* K4SiSe4 (space group P42/nmc): r2SCAN+rVV10 electron band mass 0.38 m_0
* La2NiAu2 (space group C2/m): r²SCAN shear modulus μ 20.2 GPa, Young modulus 55.5 GPa, transverse contraction ratio 0.38, D_calc 10 g/cm^3, bulk modulus B 74.7 GPa, AU 0.42
* Fe6IrGe (space group R-3m): r²SCAN ΔEf -0.08 eV/atom
* (NH4)2Ge7O15 (space group C2/c): r²SCAN electron band mass 0.43 m_0
* La4Pd2Sn5 (space group C2/m): r²SCAN average volume of lanthanum atoms by Bader partitioning 25.3 Å³, average volume of palladium atoms by Bader partitioning 22.0 Å³, average volume of tin atoms by Bader partitioning 31.5 Å³
* C16H22Br6F2N2Sn (space group P-1): r2SCAN+rVV10 zz component of the F electric-field-gradient tensor in its principal axis system 27.4 ×10²¹ V/m², ηQ(F) 0.19
* Y5Si2B8 (space group P4/mbm): r²SCAN Y 4d orbital occupancy per atom 2.0, mean energy of the filled yttrium 4d states measured from the Fermi level -2.79 eV, Si 3p orbital occupancy per atom 3.1, mean energy of the filled silicon 3p states measured from the Fermi level -2.42 eV, B 2p orbital occupancy per atom 2.4, mean energy of the filled boron 2p states measured from the Fermi level -4.68 eV
* NiRuAs4 (space group P2/m): r²SCAN V/N 16.6 Å^3/atom
* Ba2PdCrO6 (space group P-3m1): HSE06 calculated energy gap 2.12 eV
* Cm2H4Se (space group R-3m): r²SCAN M_tot 0.00 μB per formula unit
* Li2Mg6Pd (space group P-3m1): r²SCAN lightness (L*) 90, redness (a*) -2, colour coordinate b* 1, chroma (C*ab) 2
* CsLiTlCl3 (space group P21/m): r2SCAN+rVV10 V/N 33.7 Å^3/atom
* Ba2Pd2GaAl (space group Ibam): r2SCAN+rVV10 abs. cross section per particle volume (small sphere in water, 400–700 nm) 30 μm²/μm³, abs. cross section per particle volume (small sphere in water, 700–1350 nm) 4.8 μm²/μm³
* Ca2MnTe3 (space group Cmcm): r2SCAN+rVV10 valence-band separation Ev1 − Ev2 within the VBM spin channel 0.00 eV
* Ni12InSb3 (space group P4/mmm): r²SCAN abs. cross section per particle volume (small sphere in water, 400–700 nm) 21 μm²/μm³, abs. cross section per particle volume (small sphere in water, 700–1350 nm) 3.1 μm²/μm³
* TiV2B6 (space group P6/mmm): r²SCAN V/N 8.0 Å^3/atom